DFT results

Formula & Symmetry & Functional & Absorption cross section per unit volume of a small sphere in water from 400 to 700 nm [μm²/μm³] & Absorption cross section per unit volume of a small sphere in water from 700 to 1350 nm [μm²/μm³] \\
\hline
NdPdP & P63/mmc & r2SCAN & 15 & 3.2 \\